r²SCAN predicts that americium platinum boride (AmPt₆B₂) [No. 191] has a nearest neighbours (Pt–B) of 2.14 Å and a nearest neighbours (Am–Pt) of 3.11 Å.

r²SCAN predicts that NaScSe₂O₆ [No. 62] has a nearest neighbours (Se–O) of 1.69 Å, a nearest neighbours (Sc–O) of 2.06 Å and a nearest neighbours (Na–O) of 2.47 Å.

r²SCAN gives the V-Cr-Ga compound VCrGa [No. 156] a nearest neighbours (V–Cr) of 2.53 Å and a nearest neighbours (Cr–Ga) of 2.61 Å.

r²SCAN gives Zr4ZnC3 [P63/mmc] a nearest neighbours (Zr–C) of 2.26 Å and a nearest neighbours (Zr–Zn) of 3.01 Å.

r²SCAN predicts that YbFeGe [C2/m] has a nearest neighbours (Fe–Ge) of 2.45 Å and a nearest neighbours (Yb–Ge) of 2.91 Å.

r²SCAN predicts that the Hf-Ag-Zn compound Hf₂AgZn₂ [No. 127] has a nearest neighbours (Zn–Zn) of 2.47 Å, a nearest neighbours (Ag–Zn) of 2.62 Å and a nearest neighbours (Hf–Zn) of 2.75 Å.

r²SCAN predicts that the Fe-Ni-Pt compound Fe₄Ni₇Pt [No. 2] has a nearest neighbours (Fe–Ni) of 2.41 Å, a nearest neighbours (Ni–Ni) of 2.47 Å and a nearest neighbours (Ni–Pt) of 2.52 Å.

r2SCAN+rVV10 predicts that potassium thallium cerium selenide (K₂TlCeSe₄) [No. 10] has a nearest neighbours (Tl–Se) of 2.90 Å, a nearest neighbours (Ce–Se) of 2.93 Å and a nearest neighbours (K–Se) of 3.26 Å.

r²SCAN predicts that the Mg-Co-Sn compound MgCoSn [No. 129] has a nearest neighbours (Co–Sn) of 2.59 Å and a nearest neighbours (Mg–Co) of 2.74 Å.

r²SCAN predicts that cesium mercury indium fluoride (CsHgInF₆) [No. 74] has a nearest neighbours (In–F) of 2.06 Å, a nearest neighbours (Hg–F) of 2.21 Å and a nearest neighbours (Cs–F) of 3.18 Å.

r²SCAN gives potassium rhodium oxide (KRhO₂) [No. 194] a nearest neighbours (Rh–O) of 2.08 Å and a nearest neighbours (K–O) of 2.63 Å.

r²SCAN predicts that silver titanium sulfide (AgTi₂S₄) [No. 227] has a nearest neighbours (Ag–S) of 2.44 Å and a nearest neighbours (Ti–S) of 2.46 Å.